Calculated properties

| Compound | System | Method | Remark | Result |
|---|---|---|---|---|
| (101) surface of α-cristobalite SiO₂ with 4.9 Q³ silanols/nm² | band of the symmetric C-H stretch of CH3 bonded to N (3 modes per cell) at the reacting site after the step O-H* + Hf(NEtMe)4 → O-Hf(NEtMe)3* + HNEtMe, cell covering 1.6 square nanometres | rev-vdW-DF2 | the product may have lower forms | average bond length for the stretching mode 1.110 angstrom |
| GaN (gallium nitride) | Fe dopant on a Ga site, 1 × 10^20 defects per cm^3, each with charge +1 and 4 unpaired electrons, no phonon scattering by free carriers | PBEsol (partly with r2SCAN force constants) + T-matrix and Boltzmann transport | the same calculation in r2SCAN missed its lab check on dopants that give free carriers; the defect's scattering is probably a little low; leaves out scattering by the defect's spin or reorientation; from a small supercell, whose images affect the defect strongly; sensitive to a small gap between the defect's levels | average phonon-defect scattering rate at 1 THz 0.25 ns⁻¹; average phonon-defect scattering rate at 1.5 THz 1.4 ns⁻¹; average phonon-defect scattering rate at 2 THz 4.5 ns⁻¹; average phonon-defect scattering rate at 3 THz 21 ns⁻¹; average phonon-defect scattering rate at 4 THz 44 ns⁻¹; average phonon-defect scattering rate at 6 THz 49 ns⁻¹ |